{"formula": "hexagonal ruthenium", "sg": "P6_3/mmc, hexagonal", "case": "substitutional Nb", "xc": "LAK + defect scattering theory", "residual resistivity in the dilute limit (averaged over directions) [μΩ cm per at.%]": 2.73}
{"formula": "amorphous InGaZnO4 with a surface OH density of 6.9 nm⁻²", "case": "O atom (bonded to H and C; accepting an H bond from O, donating an H bond to O) of intact adsorbed HCOOH, surface coverage 0.86 nm⁻²", "xc": "HSE06 ΔSCF on r²SCAN+rVV10 geometries", "remark": "not checked against measurements; one small patch, and a learned potential made the glass; the surface is metastable, as it has a lower form", "core-level O 1s binding-energy shift (relative to O bonded to H and C in gaseous HCOOH) [eV]": -2.43}
{"formula": "cubic silicon", "sg": "Fd-3m, cubic", "case": "Sb on Si's site at the coherent twin boundary on (111), charge q = +1, vs. the same site in the bulk crystal", "xc": "r²SCAN (VASP)", "remark": "not checked against measurements", "site energy (1.2 Å from the fault's middle, in hexagonal stacking) [eV]": -0.050, "site energy (2.0 Å from the fault's middle, in cubic stacking) [eV]": -0.003, "site energy (4.3 Å from the fault's middle, in cubic stacking) [eV]": 0.004, "site energy (5.1 Å from the fault's middle, in cubic stacking) [eV]": -0.003, "site energy (7.5 Å from the fault's middle, in cubic stacking) [eV]": 0.000}
{"formula": "amorphous In-Zn-O with In:Zn = 5:1", "case": "O atom (bonded to 4 In; 2.64 Å from the defect) at interstitial H (charge -1; as H on metal; nearest metals In at 1.9 Å, In at 2.0 Å, In at 2.7 Å, In at 2.9 Å and In at 3.4 Å)", "xc": "r2SCAN", "remark": "such values missed their lab check; a learned potential made the glass; usually not the lowest form at this charge; includes a lasting rearrangement of the glass", "quadrupole coupling C_Q of ¹⁷O [MHz]": -2.92, "field-gradient asymmetry η": 0.66}